PbGe2C (space group #156), at 6 GPa | rev-vdW-DF2 | D(E) averaged from about 0.2 eV below to about 0.2 eV above EF 0.442 states/eV per atom | Fermi velocity averaged over the Fermi surface 7.467 10⁵ m/s
W2Ag (space group #69), +1.5% uniaxial strain along [100] | SCAN | D(E) averaged from about 0.2 eV below to about 0.2 eV above EF 0.672 states/eV per atom | Fermi velocity averaged over the Fermi surface 5.472 10⁵ m/s
hcp zinc metal (space group #194), at 15 GPa | DFT-r2SCAN | dilatation ΔV/V -14.48 %
CsKPtF6 (space group #216), +1% uniaxial strain along [111] | rSCAN | computed Eg 3.22 eV
strontium titanium oxide (SrTiO3) (space group #38) | DFT (LDA) (remark: doubtful) | heat of formation -3.73 eV atom⁻¹; vs measured: SrTiO3 (perovskite, Pm-3m): formation enthalpy = -397 kcal/mol, or -3.44 eV/atom (298 K)
Ca3Pb (space group #221), +1.6% uniaxial strain along [001] | DFT-PBE (remark: doubtful) | D(E) averaged from about 0.2 eV below to about 0.2 eV above EF 0.307 states/eV per atom
ScBN2 (space group I41/amd), at 5 GPa | DFT-PBEsol | atomic volume 9.4 Å³ per atom
Fe2OTe (space group #166) | DFT-PBEsol (remark: not the ground state) | mass per unit volume 7.687 g cm⁻³ | ⟨dNN⟩ 2.282 Å | lattice parameter a 3.356 Å | unit cell dimension c 16.96 Å | average nearest-neighbor distance at the 6-coordinate Te site 2.752 Å
MgCdZn4O6 (space group #10), -0.8% biaxial strain in the (001) plane | MACE-MPA-0 (machine-learned potential) | atomic volume 10.6 Å³ per atom
Fe3Co2Pt (space group #74) | DFT-PBE | heat of formation -0.06 eV atom⁻¹
TaNb4N5 (space group #38), +0.8% biaxial strain in the (001) plane | DFT-r2SCAN | lattice parameter a 2.902 Å | lattice constant b 2.974 Å | unit cell dimension c 25.43 Å | mass per unit volume 9.418 g cm⁻³ | ⟨dNN⟩ 2.231 Å | shortest N–neighbor distance in the first coordination shell 2.212 Å
MgCu2SnS4 (space group I-4) | DFT-PBEsol | atomic volume 20.3 Å³ per atom